Simulation summary

crystal  space group  system  functional  remark  computed bandgap energy [eV]  measured
Hf2ZrSnSe8  P3m1  -  HSE06+D3(BJ)  -  1.06  -
InZrTe  P4/nmm  -  HISS  -  0.00  -
Mg2Pb2SnS5  R3m  -2.4% uniaxial strain along [0001]  hybrid DFT (HSE06)  -  0.91  -
GaSbSeTe2  C2/m  -  HSE06+D3(BJ)  doubtful: it relaxed to a cell whose proportions differ from the given one's by over 8%  0.22  -
CoSi  Immm  -  DFT (LDA)  -  0.00  -
PtPdIn  C2/m  +5.4% shear strain between [010] and [001]  DFT-PBEsol  -  0.00  -
CsCoS2  Immm  -1.2% uniaxial strain along [001]  DFT (r2SCAN)  -  0.00  -
RbLi2BiBr3Cl3  P1  -0.5% biaxial strain in the (100) plane  hybrid DFT (HSE06)  -  4.50  -
CoBiS  Pmn21  -  HSE12s  doubtful  0.34  -
Sb4SeTe5  R-3m  -  hybrid DFT (HSE06)  -  0.35  -
Ba2CuO3  Immm  -  HSE03  -  0.00  -
SrP2O6  C2/m  -  r²SCAN+D3(BJ)-ATM  -  5.03  SrP2O6 (amorphous): optical gap 6.8 eV (VUV transmission edge)
LaAuGa6  P4/mmm  at 10 GPa  hybrid DFT (HSE06)  -  0.00  -
Na2Fe2OS2  I4/mmm  -  EV93  -  0.00  -
SnCd4Se2Te3  Cm  on the lattice of SnGe4Se2Te3  hybrid DFT (HSE06)  -  0.00  -
Ag5In  P4/mmm  -  r²SCAN+SOC  -  0.00  -
ZrSnPtS6  Cm  on the lattice of ZrSnPtSe6  rVV10  -  0.88  -
CdInAsS  R3m  +0.75% uniaxial strain along [0001]  hybrid DFT (HSE06)  -  0.84  -
Mg2Cu3S4Te  R3m  +3% uniaxial strain along [0001], other dimensions held  hybrid DFT (HSE06)  -  0.00  -
Au2Al2SeS3  C2  -  hybrid DFT (HSE06)  -  2.49  -
In3AlPN3  P3m1  -  hybrid DFT (HSE06)  -  0.00  -
Ti2CoGa  F-43m  -  DFT (r2SCAN)  doubtful  0.00  -
SrMgAu2Zn2  P-3m1  -  hybrid DFT (HSE06)  -  0.00  -
Au3InSb2  I4/mmm  +1.8% shear strain between [100] and [001]  vdW-DF3-opt2  -  0.00  -